According to TASK, a sheet of ReWSeS3 (+2% uniaxial strain along the shortest lattice vector) has a DOS within ~0.2 eV of EF of 0.520 states/eV per atom.

According to AM05, the Ta-Cr-Mn compound Ta2CrMn3 (space group R-3m) (120° spin configuration) (remark: doubtful) has a DOS within ~0.2 eV of EF of 1.732 states/eV per atom.